Computed values

## KCa6Bi2SeCl5 (I4mm)
r2SCAN results
formation energy: -1.98 eV per atom

## MgSc8In22TcS48 (R3)
r2SCAN results
formation energy: -1.09 eV per atom

## NbTe (P-6m2)
r2SCAN+rVV10 results
formation energy: -0.24 eV per atom

## Ca2FeCrO5 (Pmc21)
r2SCAN+U results
formation energy: -2.61 eV per atom

## BiInSn6Te8 (R3m)
r2SCAN results
formation energy: -0.27 eV per atom

## Mn12Tl3Al14 (P4/mmm)
r2SCAN results
formation energy: -0.23 eV per atom

## NaLiBi2Te2Se2 (R-3m)
r2SCAN+rVV10 results
formation energy: -0.72 eV per atom

## HfZr2Si (P42/n)
r2SCAN results
formation energy: -0.59 eV per atom

## Mg2AuI5 (C2/m)
r2SCAN results
formation energy: -0.91 eV per atom

## TlNbO3 (P4mm)
r2SCAN+rVV10 results
formation energy: -2.31 eV per atom

## Ca4Sc7HfZr4AsS23 (P1)
r2SCAN+rVV10 results
formation energy: -2.08 eV per atom

## Pd2ZnAl (I4/mmm)
r2SCAN results
formation energy: -0.74 eV per atom

## CaBi2O6 (Pnma)
r2SCAN results
formation energy: -1.49 eV per atom

## PbCd5O4(BO3)2 (Pnma)
r2SCAN results
formation energy: -1.63 eV per atom

## TlRh15(BO3)16 (R-3)
B3LYP results
formation energy: -1.84 eV per atom

## Cu17S8 (P2)
r2SCAN results
formation energy: -0.12 eV per atom